First-principles data

amorphous InGaZnO4 with 6.9 OH per nm², band of the Al-O stretch of O bonded to Al, Ga and Zn (mixed with the skeletal bend at Ga bonded to five O; one mode per cell) at the reacting site before the step O-AlMe(OiPr)* + H2O → O-Al(OH)(OiPr)* + CH4 (earlier: AlMe2(OiPr) monomer binds at O-H and loses Me as CH4), 1.2 nm² cell
functional: DFT-PBEsol
remark: one small patch, and a learned potential made the glass
average length of the bonds undergoing the stretching vibration: 1.774 Å

(101) surface of α-cristobalite SiO2 with 4.9 Q³ silanols/nm², band of the Si-O stretch of OH bonded to Si (mixed with the motion of the slab's own bonds; the higher in wavenumber of 2 such; one mode per cell) at the reacting site after the step O-HfCl3* + H2O2 → O-HfCl2(OOH)* + HCl (earlier: HfCl4 binds at O-H and loses Cl as HCl), 1.6 nm² cell
functional: DFT-PBEsol
remark: the product may have lower forms
average length of the bonds undergoing the stretching vibration: 1.620 Å

β-Si3N4(0001) with 6.0 NH2 and 6.0 NH per nm², band of the C-H stretch of CH3 bonded to N (one mode per cell) at the reacting site before the step N-Hf(NH2)(NEtMe)2* + NH3 → N-Hf(NH2)2(NEtMe)* + HNEtMe (earlier: Hf(NEtMe)4 binds at N-H and loses NEtMe as HNEtMe, then NH3 replaces the grafted group's NEtMe with NH2, releasing HNEtMe), 1.5 nm² cell
functional: rev-vdW-DF2
average length of the bonds undergoing the stretching vibration: 1.102 Å

bare Ru(0001), band of the symmetric N-C stretch of CH3 bonded to N (4 modes per cell) at the reacting site after the step Hf(NMe2)4 → Hf(NMe2)3* + NMe2*, 1.0 nm² cell
functional: DFT-PBEsol
remark: the product may have lower forms
average length of the bonds undergoing the stretching vibration: 1.454 Å

bare buckled-dimer Si(100)-p(2×2) surface, band of the antisymmetric C-H stretch of CH3 bonded to N (mixed with the C-H stretch of CH3 bonded to N; the lower in wavenumber of 2 such; 2 modes per cell) at the reacting site after the step HfCp(NMe2)3 → Hf(C5H5)(NMe2)2* + NMe2*, 1.2 nm² cell
functional: r2SCAN+rVV10
remark: the product may have lower forms
average length of the bonds undergoing the stretching vibration: 1.100 Å
bond-parallel Cartesian force constant k_∥ between the two bonded atoms: 27.7 eV/Å²
relative contribution of the named vibration to the band: 79 %

bare Ir(111), band of the antisymmetric N-C stretch of CH3 bonded to N (mixed with the rock of CH3 bonded to N; the lower in wavenumber of 2 such; one mode per cell) at the reacting site before the step SiMe3* → SiMe2* + Me* (earlier: SiMe3(NMe2) dissociates at its bond to NMe2), 1.0 nm² cell
functional: r2SCAN+rVV10
average length of the bonds undergoing the stretching vibration: 1.470 Å
bond-parallel Cartesian force constant k_∥ between the two bonded atoms: 17.5 eV/Å²
relative contribution of the named vibration to the band: 47 %

α-Al2O3(0001) (hydroxylated, bridging OH: 15.3 nm⁻²), band of the O-H stretch of hydrogen-bonded OH bonded to two Al (2 modes per cell) at the reacting site before the step O-H* + (O)2HfCl2* → (O)3HfCl* + HCl (earlier: HfCl4 binds at O-H and loses Cl as HCl, then the grafted group loses Cl as HCl to another O-H), 1.4 nm² cell
functional: DFT-PBEsol
average length of the bonds undergoing the stretching vibration: 0.986 Å